Crystal  Symmetry  System  Method  Remark  Result
CoAuS$_{2}$(010) surface  P2/c  film 13.2 angstroms in thickness  DFT-LDA  -  WF 5.24 eV
BaAg2BiAs  P4/nmm  (100) surface, 9.4 Å film  HSEsol  doubtful: it includes the strain energy of another functional's geometry  surface energy σ 0.66 J/m^2